According to r2SCAN on HSE06 geometries, N(O) in sapphire (Al2O3) (charge 0, spin 1/2, about C2 symmetry, nucleus: Al with 6 O at 1.85 to 2.02 Å, 4.69 Å from the atom with the most spin, mean of 2 alike) (remark: the isotropic part lacks core polarization) has an isotropic ²⁷Al HFCC of 3.57 MHz and a ²⁷Al anisotropic hyperfine constant b (A∥ = a + 2b) of 0.81 MHz.
According to PBEsol on HSE06 geometries, Ge(N) in wurtzite AlN (charge +2, spin 3/2, about C3v symmetry, nucleus: Al with 4 N at 1.86 to 2.11 Å, 1 Ge at 2.44 Å and 3 Al at 2.61 Å, 2.44 Å from the atom with the most spin) (remark: the isotropic part lacks core polarization) has an isotropic ²⁷Al HFCC of -7.67 MHz and a ²⁷Al anisotropic hyperfine constant b (A∥ = a + 2b) of 2.73 MHz.